At the PBEsol on r²SCAN geometries level, interstitial O (1.4 Å outside the electrode's outer plane; nearest its centre are O at 0.0 Å, W at 2.1 Å and W at 2.1 Å) in a stack of amorphous Al2O3 film with W(110) top and bottom electrodes and 6.2 × 10¹⁴ cm⁻² of extra oxygen (remark: atoms' shifts narrowly missed their lab check; one small model of the interface; the stack has a lower, rebuilt form) shows an average initial-state W 4f BE shift due to the defect for 2 atoms 2.1 Å from its center of 0.25 eV, an initial-state W 4f BE with the defect minus that without it, for one atom 2.2 Å from the defect center of 0.34 eV, an initial-state Al 2p BE with the defect minus that without it, for one atom 2.2 Å from the defect center of -0.10 eV, a defect-induced ΔEB(O 1s) (initial state, one atom 2.7 Å from the defect center, lower of 2 distinct values there) of -0.32 eV, a defect-induced initial-state O 1s binding-energy shift averaged over 2 atoms 2.7 Å from the defect center (higher-valued of 2 site types at that distance) of 0.04 eV and a defect-induced ΔEB(O 1s) (initial state, one atom 2.8 Å from the defect center, lower of 2 distinct values there) of -0.11 eV.
According to PBEsol on HSE06+D3(BJ) geometries, a Se vacancy (charge -2; 1.6 Å into the monolayer WSe2 from the interface; nearest its centre are W at 2.4 Å, W at 2.4 Å and W at 2.6 Å) in a stack of monolayer WSe2 capped with amorphous HfO2 (remark: atoms' shifts narrowly missed their lab check; one small model of the interface) has an average initial-state W 4f BE shift due to the defect for 2 atoms 2.4 Å from its center of -0.90 eV, an initial-state W 4f BE with the defect minus that without it, for one atom 2.6 Å from the defect center of -1.14 eV, an initial-state Se 3d BE with the defect minus that without it, for one atom 3.1 Å from the defect center of -0.63 eV, an initial-state O 1s BE with the defect minus that without it, for one atom 3.1 Å from the defect center of -0.02 eV, a defect-induced ΔEB(Se 3d) (initial state, one atom 3.2 Å from the defect center, lower of 2 distinct values there) of -0.65 eV and a defect-induced initial-state Se 3d binding-energy shift averaged over 3 atoms 3.2 Å from the defect center (higher-valued of 2 site types at that distance) of -0.56 eV.
According to PBEsol on r²SCAN geometries, F on O's site (2.4 Å into the orthorhombic Hf0.5Zr0.5O2 from the electrode's outer plane that the polarization points towards; nearest its centre are F at 0.0 Å, Zr at 2.1 Å and Zr at 2.1 Å) in a stack of metal–insulator–metal stack of o-Hf0.5Zr0.5O2 and two W(001) contacts, enriched in oxygen by 6.0 atoms per nm² (remark: atoms' shifts narrowly missed their lab check; one small model of the interface; the stack has a lower, rebuilt form) has an initial-state W 4f BE with the defect minus that without it, for one atom 3.4 Å from the defect center of -0.11 eV, an initial-state W 4f BE with the defect minus that without it, for one atom 3.5 Å from the defect center of 0.01 eV and an initial-state O 1s BE with the defect minus that without it, for one atom 3.7 Å from the defect center of 0.06 eV.